First-principles data

| formula | symmetry | system | functional | remark | result |
|---|---|---|---|---|---|
| rhombohedral Zr2MnFe3 | R-3m | - | PBEsol+DMFT at 600 K with a fixed double counting, paramagnetic | - | paramagnet's gap by DMFT 0.0 eV; mass enhancement by DMFT 2.48; electronic heat capacity coefficient γ by DMFT, per formula unit 59.9 mJ/(mol K²); largest instantaneous local moment along one axis by DMFT 2.65 μB; paramagnet's largest lasting local moment along one axis by DMFT 1.77 μB |
| B2 PdAl | Pm-3m | u: 3.0, double counting: fixed, bands: r2scan, kelvin: 600 | r2SCAN+DMFT at 600 K with U = 3 eV and a fixed double counting, paramagnetic | - | paramagnet's gap by DMFT 0.0 eV; mass enhancement by DMFT 1.00; electronic heat capacity coefficient γ by DMFT, per formula unit 1.2 mJ/(mol K²); paramagnet's largest lasting local moment along one axis by DMFT 0.00 μB |
| Mn2V3O8 | P63 | u: 8.0, double counting: following, bands: pbesol, kelvin: 600 | PBEsol+DMFT at 600 K with U = 8 eV, paramagnetic | - | paramagnet's gap by DMFT 0.6 eV; paramagnet's largest lasting local moment along one axis by DMFT 4.81 μB; largest instantaneous local moment along one axis by DMFT 4.83 μB |
| orthorhombic Nd3CoGe2 | Pnma | - | PBEsol+DMFT at 600 K with a fixed double counting, paramagnetic | 4f levels left out; 4f moments left out | paramagnet's gap by DMFT 0.0 eV; mass enhancement by DMFT 1.14; electronic heat capacity coefficient γ by DMFT, per formula unit 11.6 mJ/(mol K²); instantaneous local moment by DMFT 1.484 μB; lasting local moment by DMFT 0.23 μB |